Computed values

Q: What does r²SCAN+rVV10 give for the etch step SF4(g) → F (on 1 Ni) + SF3 (on 2 Ni and 1 O), with the surface's Ni-O parted (SF4 breaking its S-F bond) on bare NiO(100) (1.38 nm² cell) (remark: no Hubbard U; the saddle covers only a later part of the step)?
A: The ΔZPE‡ (separated reactants → TS) is 0.01 eV.

Task: estimate the r²SCAN+rVV10 result for the reaction In-O + NH3 → In-NH2 + H-O of one molecule with one In-O bond in a-In₂O₃ (one typical site with d(In–O) = 2.15 Å, CN(attacked In) = 5 O, CN(leaving O) = 4 In, ∠In–O–In = 99°, 102° and 107° to this bond) (remark: a learned potential made the glass; other bonds change too; rough, as the saddle's unstable mode wasn't resolved; the attacked bond doesn't fully break).
Answer: zero-point energy (ZPE) contribution to the transition state energy, referenced to the isolated molecule and the empty glass 0.04 eV

Q: What does r²SCAN+rVV10 give for the reaction Si-O + NH3 → Si-NH2 + H-O of one molecule with one Si-O bond in a-HfSiO₄ (local geometry of one site selected for a low transition state: Si–O 1.6 Å, Si–O–Si 130°, 4 O nearest neighbours at the attacked Si, 2 Si at the leaving O) (remark: a learned potential made the glass; the attacked bond doesn't fully break)?
A: The zero-point energy (ZPE) contribution to the transition state energy, referenced to the isolated molecule and the empty glass is -0.02 eV and the zero-point energy correction to the reaction energy (relative to the free gas and the empty glass) is 0.10 eV.

Task: estimate the r²SCAN+rVV10 result for the reaction Ge-Se + HBr → Ge-Br + H-Se of one molecule with one Ge-Se bond in a-GeSe₂ (site selected for a low-lying product state, Ge–Se distance 2.44 Å, first shell of 2 Se for the attacked Ge and 2 Ge for the leaving Se, Ge–Se–Ge = 94°) (remark: a learned potential made the glass; leaves out any barrier to the bond's final parting).
Answer: zero-point energy (ZPE) contribution to the transition state energy, referenced to the isolated molecule and the empty glass -0.02 eV

Task: estimate the r²SCAN+rVV10 result for the etch step COF2(g) → COF (on 1 La and 1 O) + F (on 3 La), with the surface's La-O formed (COF2 breaking its C-F bond) on bare hexagonal La₂O₃(0001) (computational cell spanning 1.20 nm² in the surface plane) (remark: the saddle covers only a later part of the step).
Answer: zero-point correction to the barrier measured from the separated reactants 0.03 eV

Task: estimate the r²SCAN+rVV10 result for the reaction Nb-O + HBr → Nb-Br + H-O of one molecule with one Nb-O bond in a-Nb₂O₅ (representative scissile bond of 1.94 Å, attacked Nb center 7-fold coordinated by O, departing O 2-fold by Nb with a bond angle of 166°) (remark: a learned potential made the glass; the attacked bond doesn't fully break).
Answer: zero-point energy (ZPE) contribution to the transition state energy, referenced to the isolated molecule and the empty glass 0.05 eV